Calculated properties

crystal	space group	system	method	remark	result	experimental value
ordered GeS0.4Se0.4Te0.2	R3m, #160	-	DFT (PBEsol)	doubtful: it relaxed to a cell whose proportions differ from the given one's by over 8%	harmonic mean of the directional hole effective masses 0.204 mₑ	-
strontium gold germanide Sr2Au3Ge	R-3m, #166	biaxial ε∥ = -1.5%, (0001) plane	DFT (PBEsol)	-	near-Fermi-level density of states (DOS, window half-width ≈ 0.2 eV) 0.433 states/eV per atom; E(ε) − E(0) 4.256 meV per atom; half-trace of the in-plane stress tensor (compression negative) -2.076 GPa	-
ordered Ga0.5Al0.5As0.5Sb0.5	P3m1, #156	-	DFT (r2SCAN)	without LO-TO splitting	top zone-centre optical mode 364 cm⁻¹	-
CaMnF6	R-3	-	hybrid DFT (HSE06)	-	total magnetic moment per atom 0.38 μ_B/atom	-
diarsenic trisulfide (As2S3)	Pnma, #62	-	r²SCAN+D3(BJ)	-	calculated band-gap energy 1.32 eV	As2S3 (amorphous): optical gap = 2.36 eV (298 K, Tauc gap)
HfTi3Ge2	Fmm2	-	PET-OMat-S (machine-learned potential)	-	enthalpy of formation -0.56 eV/atom	-
Ga2GeTe	I-42d, #122	-	DD-r²SCANH	-	calculated band-gap energy 1.00 eV	-
LaAu2ZnGa2	P-3m1	-	DFT (PBEsol)	-	single-crystal elastic constant C33 119.8 GPa; single-crystal elastic constant C44 26.94 GPa; unscreened plasma energy averaged over polarisation directions 4.966 eV; ab-plane unscreened plasma frequency 5.369 eV; unscreened plasma frequency along c 4.042 eV; ρ0λ averaged over transport directions 13.07 10⁻¹⁶ Ω m²	-
GaAlB2Sb4	Pmm2	+3% biaxial strain in the (001) plane	PBE0+SOC	-	calculated direct band gap 0.908 eV; E(ε) − E(0) 17.14 meV per atom; half-trace of the in-plane stress tensor (compression negative) 3.796 GPa	-
PtMn	P4/mmm	-0.8% uniaxial strain along [001]	PBEsol+DMFT	-	highest long-lived on-site d-electron moment in the paramagnetic (PM) phase 3.935 μ_B; maximum short-time (τ = 0) d-shell moment 4.040 μ_B	-
Hf2VSSe5	P3m1	-	PBEsol+DMFT	-	highest long-lived on-site d-electron moment in the paramagnetic (PM) phase 1.054 μ_B; maximum short-time (τ = 0) d-shell moment 2.013 μ_B; m*/m_band 1.963	-
PbGeSi8	R3m	-	PET-MAD-S 1.6 (machine-learned potential)	-	volume per atom 22.2 Å³ per atom	-
ringwoodite (dimagnesium silicate)	-	biaxial ε∥ = -3.6%, (001) plane	DFT (r2SCAN)	-	mass density 3.745 g/cm3; mean NN distance 1.745 Å; minimum first-shell distance around Mg 1.991 Å; distance from magnesium to the furthest atom in its first coordination sphere 2.098 Å; (001) out-of-plane strain 2.506 %	unstrained Mg2SiO4 (ringwoodite (γ), Fd-3m): density = 3.559 g/cm³ (single crystal)
NbPtAl2 intermetallic	P4/mmm, #123	+1.5% uniaxial strain parallel to [001]	HISS	-	lowest zone-center optical phonon frequency (negative if imaginary) 95.82 cm⁻¹	-
Ir3In2Al intermetallic	P4/mmm, #123	-	hybrid DFT (HSE06)	-	calculated band-gap energy 0.00 eV	-
ordered Sn2Se2.5S0.5	P2/m, #10	-	HSE12s	-	calculated band-gap energy 0.00 eV	-
Ba6Sr2MgCa3	Imm2	+1.5% uniaxial strain along [100], other dimensions held	DFT (r2SCAN)	without LO-TO splitting	top zone-centre optical mode 123 cm⁻¹	-
ordered Al0.5Ga0.5Te	P4/mmm, #123	-	DFT (PBEsol)	doubtful	E_mix (ref. GaTe and AlTe, both Fm-3m) -7.908 meV per atom	-
radium zinc tungsten oxide Ra2ZnWO6	Fm-3m, #225	-	DFT (PBEsol)	-	electron band mass 1.37 mₑ	-
PbGe3O8	P2/m, #10	constrained to the SnGe3O8 lattice	PBEsol+U	-	calculated band-gap energy 0.79 eV	-
MgPt2Ga intermetallic	P4/mmm, #123	-	DFT (r2SCAN)	-	enthalpy of formation -0.81 eV/atom	-
Ca3PBr3	Pm-3m, #221	-1.5% uniaxial strain parallel to [001]	PET-OMat-S (machine-learned potential)	-	volume per atom 29.0 Å³ per atom	-
AlSiTe3	P-31m	-	optPBE-vdW	-	enthalpy of formation -0.27 eV/atom	-
Ag4Al3 intermetallic	Immm, #71	-	hybrid DFT (HSE06)	-	calculated band-gap energy 0.00 eV	-